Compound	Case	Functional	Remark	Result
CH$_3$CH* → CH$_2$CH* + H* step on a η2-CuAl(001) slab with Al/Cu termination, Miller indices referred to axes b < c < a	-	rev-vdW-DF2	not checked against measurements	reaction energy with each species adsorbed separately 0.43 eV
the reaction NiCl* + H* → Ni* + HCl* on Al-terminated Ni2Al3(10-11)	-	RPBE//rev-vdW-DF2	this method puts whole depositions too far uphill	reaction energy with each species adsorbed separately 2.26 eV
elementary reaction SiHCH$_3$* → CH$_3$* + SiH* on the Sc–Si termination of ScSi(010) (indices for a cell with c < a < b)	-	r2SCAN+rVV10//rev-vdW-DF2	not checked against measurements	reaction energy with each species adsorbed separately -0.38 eV
Ge(111), with one Br on each top Ge atom	etch step (*Ge)2GeBr2 + HF(g) → (*Ge)GeBr2F + *GeH (HF breaking the Ge-Ge back bond; once the site has reacted with 1 Br2), 1.25 nm² cell	RPBE//r2SCAN+rVV10	not checked against measurements; an adsorbed atom starts beneath the surface; includes the strain of a crowded layer; its electronic state is in doubt; other bonds change too; the path was followed in a higher electronic state	reaction energy from the separated reactants to the product -1.74 eV
scission of adsorbed CF$_3$C(O)$_2$CHC(CF$_3$)O to hexafluoroacetylacetonate (hfac*) and O* on Ir(100)	hfac: hexafluoroacetylacetonate	optB88-vdW//rev-vdW-DF2	not checked against measurements	reaction energy with each species adsorbed separately -0.61 eV
the reaction Al(C2H5)2(EtCp)* → Al(C2H5)2* + (EtCp)* on Al-terminated NiAl(100)	-	optB88-vdW//rev-vdW-DF2	this method puts whole depositions too far uphill; an adsorbate's ring lies on the surface, and has nearly left its metal	reaction energy with each species adsorbed separately -0.67 eV
reaction NH$_3$* + I* → NH$_2$* + HI* on the Mo(111) surface	-	rev-vdW-DF2	not checked against measurements	reaction energy with each species adsorbed separately 1.74 eV
surface reaction Al(CH$_3$CH(CH$_2$)CH$_3$)2Cl(ads) → Al(CH$_3$CH(CH$_2$)CH$_3$)Cl(ads) + CH$_3$CH(CH$_2$)CH$_3$(ads) on RuAl(110) with mixed Al/Ru termination	-	r2SCAN+rVV10//rev-vdW-DF2	this method puts whole depositions too far uphill; the slab's lower magnetic state isn't used	reaction energy with each species adsorbed separately -0.34 eV